{"formula": "monoclinic ZrO2", "sg": "P21/c", "case": "vacancy of O, charge +1, spin 1/2, on the O site with 3 Zr at a mean 2.09 Å, about C1 symmetry, nucleus: Zr with 6 O at 2.05 to 2.17 Å, 4.15 Å from the atom with the most spin", "xc": "PBEsol on HSE06 geometries", "remark": "hardly checked against measurements for such a metal; the orbital term is left out, and may be large; the isotropic part lacks core polarization", "axial ⁹¹Zr hyperfine coupling b (A∥ = a + 2b) [MHz]": -9.16}